Calculated properties

Within LAK on r²SCAN geometries, a hydroxyl's O at interstitial H (charge -1; with two electrons trapped on metals) in amorphous InGaZnO₄ with a low mass density of 5.24 g cm⁻³ (remark: such values missed their lab check; a learned potential made the glass; some sites may ionize in a larger cell; some sites aren't minima in HSE06; most sites include a lasting rearrangement of the glass; most sites are probably less stable than at charge +1) is found to have a ¹⁷O C_Q magnitude (mean of the 7 sites with 1 In and 1 Zn neighbors) of 6.74 MHz and a ¹⁷O C_Q magnitude (mean of the 4 sites with 1 In and 2 Zn neighbors) of 6.24 MHz.